First-principles data

Task: estimate the r2SCAN+rVV10 result for the ligand transfer F* + In(CH3)3 → CH3* + InF(CH3)2, which hands CH3 to a top Hf atom (originally bonded to 5 F and 3 O) on fluorinated m-HfO2(-111), F areal density 18.3 × 10¹⁴ cm⁻² (surface unit cell of 1.31 nm²) (remark: this method missed its lab check on barriers; a barrierless path may exist; a lower path may exist; a more strongly bound state lies off this path; the starting site has a lower form; the surface is metastable, as it has a lower form).
Answer: overall barrier (largest rise from any state to a later one, desorption included) 1.99 eV

Task: estimate the r2SCAN ΔSCF on r2SCAN+rVV10 geometries result for a W atom (in F5W; bonded to 5 F, and to O of the surface) of the adsorbed product of the step WF6 → WF5* + F* on O-precovered Ru(0001) (0.25 ML, hcp sites, 2×2) (surface concentration Γ = 0.99 nm⁻²) (remark: not checked against measurements; the product may have lower forms; less sure for a transition metal in a compound).
Answer: core-level W 4f7/2 binding-energy shift (relative to W bonded to 6 F in gaseous WF6, after adding the adsorbate-free surface's work function) -6.09 eV, initial-state part of the W 4f7/2 shift (relative to W bonded to 6 F in gaseous WF6, after adding the adsorbate-free surface's work function) -1.70 eV and final-state (screening) part of the W 4f7/2 shift (relative to W bonded to 6 F in gaseous WF6, after adding the adsorbate-free surface's work function) -4.39 eV

Task: estimate the DD-PBE0 result for interstitial O in amorphous InGaZnO4 (cooling rate of 3 × 10¹² K/s) (at a site where it rests at charge 0 as a peroxide ion, with O bonded to Ga at 2.01 Å, In at 2.19 Å, In at 2.30 Å, and O bonded to Zn at 1.96 Å, In at 2.42 Å) (remark: a learned potential made the glass; not checked against measurements, and a related check on crystals missed; a single hole may be bound too weakly; one site in one model).
Answer: effective correlation energy U -0.42 eV

Task: estimate the HISS result for Si on Y's site in cubic Y2O3 (Ia-3) (on the Y site with 6 O neighbours at a mean 2.28 Å, net spin 0 μB at charge -1 and 1 μB at charge -2, in a metastable form at charge -2) (remark: it has rearranged away from the named sites; the host itself traps this carrier about as well; this method missed its lab check).
Answer: transition level above valence band (-1/-2) 6.32 eV and transition level below conduction band (-1/-2) 0.10 eV

Task: estimate the BEEF-vdW on rescaled rev-vdW-DF2 geometries result for N at a subsurface interstitial site of W(110) (6 N adatoms per cell (10.5 nm⁻²), the most weakly bound one moved to its preferred site between 2.15 and 4.3 Å deep while the rest remain adsorbed) (remark: the same calculation in rev-vdW-DF2 missed its lab check on pure metals).
Answer: energy relative to N on the surface 1.63 eV

Q: What does r2SCAN-D4//ωB97X-D3(BJ) give for the gas-phase dissociative ionization e⁻ + GeH3(NMe2) → GeH3 + NMe2⁺ (rearranged) + 2 e⁻ (remark: not checked against measurements)?
A: The thermochemical threshold energy at 0 K is 8.71 eV.

Task: estimate the r2SCAN ΔSCF on r2SCAN+rVV10 geometries result for a surface O atom (bonded to Ta, and to Al of the adsorbate; 0.2 Å below the adsorbate-free surface's top heavy atom) beside the adsorbed product of the step O-H* + O-AlMeCl* → (O)2AlCl* + CH4 (earlier: AlMe2Cl monomer binds at O-H and loses Me as CH4) on a-Ta2O5 with OH coverage of 4.7 nm⁻² (surface concentration Γ = 0.79 nm⁻²) (remark: its lab check passed, but had no case like this; one small patch, and a learned potential made the glass; the surface is metastable, as it has a lower form; the product may have lower forms).
Answer: core-level O 1s binding energy (from the vacuum level of the adsorbate-free surface, calibrated to one measured line) 535.01 eV, core-level O 1s binding-energy shift (relative to the substrate's own line) -0.22 eV, initial-state part of the O 1s shift (relative to the substrate's own line) -0.70 eV and final-state (screening) part of the O 1s shift (relative to the substrate's own line) 0.48 eV

Q: What does ωB97X-D3(BJ) give for gaseous MoH(CH2CHCHCH2)2(SiHCl2)?
A: The dipole moment is 4.75 D.

Q: What does optB88-vdW on rev-vdW-DF2 geometries give for an ordered monolayer of the phosphonic acid C10H6F17O3P (R-PO(OH)2 → RPO3H* + H*, R = 1H,1H,2H,2H-perfluorodecyl, H* on a surface anion) on bare rutile TiO2(110) (2.09 molecules per square nanometre, with 2 in the computational cell) (remark: this kind of calculation missed its lab check; sensitive to the slab's thickness; such changes were mostly too negative)?
A: The change in work function on coating (the step in the vacuum level, with no band bending) is -0.07 eV.

Task: estimate the r2SCAN+rVV10 result for the band of the torsion of OH bonded to Hf (one mode per cell) at the reacting site before the step Hf-O-H* + GaMe3 → Hf-O-GaMe2* + CH4 (earlier: HfCl4 binds at O-H and loses Cl as HCl, then H2O replaces the grafted group's Cl with OH, releasing HCl (three times)) on hydroxylated (101) face of α-cristobalite SiO2 with 4.9 OH nm⁻² present as single silanols (1.6 nm² supercell) (remark: such values missed their lab check in r2SCAN+rVV10; less sure, as it couples to atoms that were held).
Answer: harmonic wavenumber 429 cm-1 and harmonic wavenumber with D in place of H 328 cm-1

Task: estimate the rev-vdW-DF2 result for the reaction RhCl(CO)2* → RhCl(CO)* + CO* on Si-terminated MnP-type RhSi(011) (axes b < a < c) precovered with 20.2 Rh per nm² (1.58 nm² surface supercell) (remark: this method missed its lab check on clean surfaces' barriers; the surface itself rearranges; an adsorbed state may be short-lived; it may split as it lands).
Answer: activation barrier from the adsorbed reactant 0.16 eV

Q: What does r2SCAN on HSE06 geometries give for the (O_N–Zn_Al) defect complex in wurtzite AlN (P6_3mc, no. 186) (charge +1, spin 1/2, about Cs symmetry, nucleus: Zn with 3 N at 1.92 to 2.13 Å and 1 O at 2.15 Å, part of the defect, 2.13 Å from the atom with the most spin) (remark: the isotropic part lacks core polarization)?
A: The isotropic ⁶⁷Zn hyperfine coupling a is -57.4 MHz and the axial ⁶⁷Zn hyperfine coupling b (A∥ = a + 2b) is 8.42 MHz.